DFT results

We ran LAK on r²SCAN geometries on an In atom (neighbours O at 2.09, 2.10, 2.11, 2.24, 2.30 and 2.31 Å; nearest metal Zn at 2.98 Å; 4.73 Å from the defect) at an O vacancy (charge +1; the missing O was bonded to 4 Zn; nearest metals Zn at 1.8 Å, Zn at 2.1 Å, Zn at 2.7 Å, Zn at 2.8 Å and Ga at 3.5 Å) in a-In–Ga–Zn–O with cation ratio In:Ga:Zn = 1:3:6 (remark: not checked against measurements; a learned potential made the glass; the isotropic part lacks core polarization; this form is never the stable one in HSE06) and found that its ¹¹⁵In hyperfine tensor average (Axx + Ayy + Azz)/3 is 37.2 MHz, its ¹¹⁵In A-tensor principal value (smallest by absolute value) is 36.6 MHz, its middle eigenvalue of the In-115 hyperfine matrix (ordered by magnitude) is 36.8 MHz and its A_max(¹¹⁵In) (hyperfine principal value of largest magnitude) is 38.3 MHz.
We ran r²SCAN with HSE06 band edges on Y replacing C (Y_C) in 4H-carborundum (2a site, 4-fold coordinated by Si, average neighbour distance 1.89 Å, with elemental reservoirs) (remark: not converged with the cell's size; not checked against measurements) and found that its formation energy with the Fermi level at midgap is 9.29 eV and its most stable charge state with the Fermi level at midgap is 2 e.
When a surface F atom (bonded to Al, and to In of the adsorbate; 0.7 Å below the adsorbate-free surface's top heavy atom) beside intact adsorbed InMe3 on amorphous Al2O3 surface with F at an areal density of 7.2 atoms/nm² (surface coverage 0.90 nm⁻²) is calculated with HSE06 ΔSCF on r²SCAN+rVV10 geometries (remark: its lab check passed, but had no case like this; one small patch, and a learned potential made the glass; the surface is metastable, as it has a lower form; at best metastable, as a reacted form is lower; a bond of the surface opens), the EB(F 1s) (adsorbate-free surface E_vac = 0, calibrated to one experimental line) is 691.91 eV.
We ran PBE0-D3(BJ)/SMD//B3LYP-D4 on Si–O bond cleavage in Si(OSiH3)2F-OSiH3 (a cluster model of SiO2) by H3PO4 in aqueous solution (plus 3 explicit H2O, etchant conc. 1 M, proceeding associatively) (remark: this method missed its lab check) and found that its Gibbs energy change ΔG for forming the prereaction complex from the separated reactants at 25 °C is 29.4 kJ/mol, its ΔG‡(TS1) vs. separated reactants (Si–O formation, 25 °C) is 54.3 kJ/mol, its Gibbs free energy of the first intermediate (adduct) relative to the separated reactants at 25 °C is 42.8 kJ/mol, its ΔG of the second intermediate vs. separated reactants (adduct, 25 °C) is 56.5 kJ/mol and its G(product complex) − G(separated reactants) at 25 °C is 30.4 kJ/mol.
When the prereactive complex in the gas-phase abstraction reaction of H atoms with RuCl4 forming RuCl3 and HCl (spin multiplicity 2) is calculated with ωB97X-D3(BJ) (remark: spin-contaminated), the Ru-Cl bond length (bond that breaks during the reaction) is 2.22 angstrom, the Mayer bond order of the reaction's scissile Ru–Cl bond is 1.10, the d(H–Cl) for the bond formed by the reaction is 2.56 angstrom and the H–Cl Mayer BO (bond made in the reaction) is 0.00.
When the step along [011] on the Al-terminated (100) surface of ruthenium monoaluminide [Pm-3m, #221] (unreconstructed, one layer high, from the vicinal (2 -1 1) surface with terraces 4.2 Å wide, third lowest-energy edge termination in PBEsol at midway chemical potentials, whose least coordinated atom is Ru with 8 neighbours, with 1 fewer Al atom per period than the crystal and its terraces would have, for the Ru atom with 12 neighbours within 3.09 Å) is calculated with GGA-PBEsol, the outward displacement from the bulk position normal to the vicinal surface is 0.08 angstrom, the mean signed deviation of bond lengths from their bulk values is 0.0 % and the centroid of the occupied d-projected DOS with respect to EF is -2.16 eV.
When an isolated system of one neutral scandium atom and one neutral tantalum atom (lowest-energy state found, with respect to the isolated atoms) is calculated with scalar-relativistic Hartree-Fock (remark: not checked against measurements), the pair potential V(r) at r = 0.3 Å is 8672.5 eV, the pair potential V(r) at r = 0.35 Å is 5782.5 eV, the pair potential V(r) at r = 0.4 Å is 3957.1 eV, the pair potential V(r) at r = 0.45 Å is 2758.8 eV, the pair potential V(r) at r = 0.5 Å is 1972.6 eV and the pair potential V(r) at r = 0.6 Å is 1082.2 eV.
When a Ga atom (bonded to 4 O; 3.94 Å from the defect) at an O vacancy holding two H (charge +2; as one H on metal and a hydroxyl; the missing O was bonded to 3 In and 1 Ga; nearest metals In at 2.2 Å, In at 2.2 Å, In at 2.3 Å, Ga at 2.4 Å and In at 3.1 Å) in a-In–Ga–Zn–O with cation ratio In:Ga:Zn = 4:1:1 is calculated with LAK on r²SCAN geometries (remark: such values missed their lab check; a learned potential made the glass), the NQCC C_Q for Ga-71 is 12.9 MHz.
When m-phase Hf0.75Zr0.25O2 (P21/c), uncompensated V_O site fraction 4.69% (fully relaxed, single Hf24Zr8O61 SQS) is calculated with HSE06 on r²SCAN+rVV10 geometries (remark: not checked against measurements), the computed energy band gap (counting any defect levels) is 1.65 eV.
We ran GGA-PBEsol on a single Mo adatom on Mo(110) with Co in a quarter of its top layer (remark: the same calculation in r2SCAN+rVV10 missed its lab check on metal adatoms; the added element's arrangement is assumed) and found that its ΔE_ads from the free atom (negative = exothermic) is -6.252 eV.
When TiBr4 over Ru(0001) partly covered by a (2×2) O adlayer of one-quarter monolayer in hcp threefold hollows (coverage 0.99 per nm², reacted: split into TiBr3 (on O and Ru) and Br (on Ru), 1 Br-Ti bond opened) is calculated with vdW-DF2 (remark: not checked against measurements; other products may be lower), the reactive adsorption energy from the gas (negative if exothermic) is -1.98 eV.
When the reaction imidazole → C3H3N2* + H* (by C-H scission) on bare W(110) (1.13 nm² cell, gas at 10 Pa) is calculated with transition-state theory on optB88-vdW//r²SCAN+rVV10 (remark: r2SCAN+rVV10 missed its lab check on sticking probabilities; a lower path may exist; assumes that the H is carried off), the log10 of the site-normalised net rate (s⁻¹) at 150 °C, parallel reactions not considered is 1.5, the log10 of the site-normalised net rate (s⁻¹) at 250 °C, parallel reactions not considered is 3.7, the log10 of the site-normalised net rate (s⁻¹) at 350 °C, parallel reactions not considered is 4.4 and the log10 of the site-normalised net rate (s⁻¹) at 450 °C, parallel reactions not considered is 4.4.
We ran HSE06-D3(BJ)//r²SCAN+rVV10 on the reaction O-SiMe2(NMe2)* + OH → O-SiMe2(NMeCH2)* + H2O (hydrogen abstraction by a radical; following O-H* + SiMe2(NMe2)2 → O-SiMe2(NMe2)* + HNMe2; the grafted Si is bonded to one O of the surface) on low-cristobalite SiO2(101) with 4.9 single silanol groups per square nanometre (surface cell area 1.63 nm²) (remark: not checked against measurements; no saddle was found) and found that its overall energy barrier including desorption (largest rise from any state to a later one) is 0.24 eV.
We ran HSE06 ΔSCF on r²SCAN geometries on an In atom (with a share of the trapped electrons; neighbours O at 2.10, 2.21, 2.34 and 2.41 Å; nearest metal In at 2.98 Å; 2.09 Å from the defect) at an O vacancy holding one H (charge -1; as H on metal; the missing O was bonded to 2 Ga and 1 Zn; nearest metals In at 2.0 Å, In at 2.1 Å, In at 2.4 Å, Ga at 2.8 Å and Ga at 3.5 Å) in amorphous InGaZnO4 (a-InGaZnO4) (remark: not checked against measurements; a learned potential made the glass; it may ionize in a larger cell; metals trap two of the electrons, and in HSE06 such forms are almost never as stable as charge +1; without the cell's charged background, about 0.2 eV higher per unit of positive charge) and found that its In 3d BE shift vs. mean In BE of the defect-free film is -0.94 eV.
When In–H bond scission on electron attachment to gas-phase InH giving In⁻ and neutral H is calculated with PBE0-D3(BJ)//ωB97X-D3(BJ) (remark: not checked against measurements; an atom's spin-orbit lowering may be too small), the thermochemical reaction threshold ΔE(0 K) is 1.99 eV.
We ran rev-vdW-DF2 on cyclo[CCCHCHCHCH] adsorbed on Si-terminated C54-TiSi2(111) and found that its q_ads (Bader) is -1.44 e, its ΔWF on adsorption, 1.36 nm² per adsorbate is -0.43 eV and its top harmonic vibrational frequency of the adsorbed species is 3096 cm⁻¹.
When the gas-phase dissociative electron attachment e⁻ + PCl2(NEtMe) → PCl2 + NEtMe⁻ is calculated with PBE0-D3(BJ)//ωB97X-D3(BJ) (remark: not checked against measurements), the thermochemical reaction threshold ΔE(0 K) is 2.44 eV.
When the etch step F2(g) → F (on a further Si) + F (on its neighbour Si and the site's own Ge), with the surface's Si-Ge (the named bond) parted (the first reaction of F2 near the Ge-Si back bond of (*Si)2(*SiF)GeF; Ge in place of the reacting Si atom) on mono-F-terminated Si(100)-(2×1) (one F bonded to each dimer atom) (surface unit cell of 1.18 nm²) is calculated with rev-vdW-DF2//r²SCAN+rVV10 (remark: not checked against measurements), the E_ads before reaction (negative = bound) is -0.13 eV and the energy change from the separated reactants to the product is -5.36 eV.
When the rupture of the Si–Si bond in SiH2(SiH3)-SiH3 (a cluster representing silicon) by hydrolysis in aqueous medium with HF as promoter (adduct-free direct pathway, 1 M etchant, 3 added explicit waters) is calculated with r²SCAN-D4/SMD//B3LYP-D4 (remark: this method missed its lab check), the Gibbs energy change ΔG for forming the prereaction complex from the separated reactants at 25 °C is 29.5 kJ/mol, the ΔG‡ relative to separated reactants (Si-O forming, Si-Si breaking, 4 H transfers, 25 °C) is 137.7 kJ/mol and the G(product complex) − G(separated reactants) at 25 °C is -29.8 kJ/mol.
When the gas-phase reaction SbH2(NiPr2) → SbH3 + iPrN=CMe2 is calculated with ωB97M-V//PBE0-D3(BJ) (remark: not checked against measurements), the molar enthalpy of reaction, Δ_rH_m, at 298 K is 41.8 kJ/mol, the Gibbs free energy of reaction at 298 K and 1 bar is -10 kJ/mol, the Gibbs free energy of reaction at 500 K and 1 bar is -44 kJ/mol and the Gibbs free energy of reaction at 700 K and 1 bar is -79 kJ/mol.
We ran PBE0-D3(BJ)//ωB97X-D3(BJ) on the gas-phase dissociative electron attachment e⁻ + Mg(NH2)(NEtMe) → Mg(NEtMe)⁻ + NH2 (remark: not checked against measurements) and found that its thermochemical reaction threshold ΔE(0 K) is 2.33 eV.
We ran CCSD(T)//ωB97X-D3(BJ) on the gas-phase dissociative electron attachment e⁻ + IrOF4 → IrF4⁻ + O (remark: not checked against measurements; some of this molecule's thresholds have a large triples correction) and found that its thermochemical reaction threshold ΔE(0 K) is -1.57 eV.
When F/Ti5Si3(0001) adlayer system with atomic F on the mixed Si/Ti termination (1.44 nm² surface supercell) is calculated with r²SCAN+rVV10//rev-vdW-DF2 (remark: not checked against measurements; run without spin, with rev-vdW-DF2's change with spin added), the integral formation energy per adsorbate at 4.2 nm⁻², referred to gaseous F2 is -5.02 eV, the integral formation energy per adsorbate at 6.3 nm⁻², referred to gaseous F2 is -4.75 eV and the integral formation energy per adsorbate at 8.3 nm⁻², referred to gaseous F2 is -4.53 eV.
When an isolated system of one neutral sulfur atom and one neutral cobalt atom (lowest-energy state found, with respect to the isolated atoms) is calculated with scalar-relativistic ωB97M-V (remark: not checked against measurements), the pair potential V(r) at r = 0.2 Å is 8244.0 eV, the pair potential V(r) at r = 0.25 Å is 5186.9 eV, the pair potential V(r) at r = 0.3 Å is 3389.9 eV, the pair potential V(r) at r = 0.35 Å is 2293.2 eV, the pair potential V(r) at r = 0.4 Å is 1591.9 eV and the pair potential V(r) at r = 0.45 Å is 1136.5 eV.
When the intermediate in the aqueous cleavage of the Si-H bond of SiH(GeH3)2-H (a cluster model of SiGe) by HF (3 further explicit waters, etchant at 1 mol/L, associative path; at this point: adduct) is calculated with ωB97M-V/SMD//B3LYP-D4, the WBI(Si–H_leaving) is 0.91, the intrinsic atomic orbital partial charge on the central silicon atom is 0.60 e, the partial charge on the leaving hydrogen from intrinsic atomic orbital analysis is -0.16 e and the Wiberg index of the Si–F bond just formed is 0.30.
We ran ωB97X-D3(BJ) on the gas-phase reaction Si(OCH3)3(CH2CH2CH3) + Si(CH3)(OSiH3)3 → Si(CH3)(OCH3)2(CH2CH2CH3) + Si(OCH3)(OSiH3)3 (second reactant: a molecular model of a methyl; surface modeled: a low-k organosilicate) and found that its first reactant's reacting Si–O bond length is 1.64 angstrom, its first-reactant Mayer bond order for the Si–O bond that undergoes reaction is 1.21, its Hirshfeld charge q_Si in reactant 1 is 0.51 e, its bond distance d(Si–C) (reactant 2, reacting bond) is 1.84 angstrom, its MBO of the reacting Si–C bond in reactant 2 is 1.22 and its Hirshfeld charge q(Si) at the reaction centre of the second reactant is 0.57 e.
We ran r²SCAN on ZnO (P63mc) with Sc on 2.78% of the Zn sites (1.2×10²¹ cm⁻³) (periodic array of neutral dopants, at the undoped r2SCAN lattice) (remark: the same calculation in HSE06 missed its lab check) and found that its Δm*_opt/m*_opt due to SOC (rigid-band undoped host, same electron count) is 0.0 %.
When the aqueous reaction of OH⁻ and N(CH3)4⁺ with Si(NHSiH3)3-NH2 (a model cluster for Si3N4) that breaks the Si–N bond (explicit solvation by 3 extra waters, 1 molar etchant in preassociated form, associative channel) is calculated with r²SCAN-D4/SMD//B3LYP-D4 (remark: this method missed its lab check), the G(product complex) − G(separated reactants) at 25 °C is -60.7 kJ/mol.
We ran HSE06+rVV10 on r²SCAN+rVV10 geometries on single K atom on free-standing monolayer 1H-MoTe2 with one Te of the top layer substituted by O (remark: the same calculation in r2SCAN+rVV10 missed its lab check) and found that its binding strength at the deepest site, measured from the isolated atom (positive if bound) is 2.53 eV, its saddle-point energy for passing through, measured from the free-atom limit is 2.47 eV, its ΔE at the most stable site, relative to an adatom on the defect-free sheet is -0.97 eV and its ETS for penetration vs. adatom on the pristine sheet is 4.04 eV.
We ran LDA on r²SCAN+rVV10 geometries on substitutional Y_Hf defect at the (010) 180° domain wall of Pca2_1 Hf0.5Zr0.5O2 (tetragonal pattern preserved, polar layers aligned, layered cation ordering alternating along c, charge state -1, defect at (0, 0, 0) in the nonpolar parent cell, one defect per 53 Å² of wall area, wall motion with O remaining inside its cation tetrahedron) (remark: not checked against measurements) and found that its pristine-wall migration barrier for the same area of wall is 0.080 eV.
When the gas-phase dissociative electron attachment e⁻ + GeClBr2 → GeBr2⁻ + Cl is calculated with PBE0-D3(BJ)//ωB97X-D3(BJ) (remark: not checked against measurements), the thermochemical reaction threshold ΔE(0 K) is 0.47 eV.
We ran r²SCAN+rVV10 on the reaction Si-O + H2O → Si-OH + H-O of one molecule with one Si-O bond in non-crystalline Al2SiO5 (at one 1.66 Å bond picked as typical, with the attacked Si bonded to 4 O, and the leaving O to 1 Si and 2 Al at angles of 106° and 116° to the bond, in the product) (remark: a learned potential made the glass; other bonds change too; the attacked bond doesn't fully break) and found that its Si–O distance (attacked atom to leaving atom) is 1.72 angstrom, its Si–O distance (attacked atom to the molecule's O) is 1.83 angstrom, its separation between the incoming molecule's O and the transferred H is 2.36 angstrom and its leaving O–transferred H separation is 0.99 angstrom.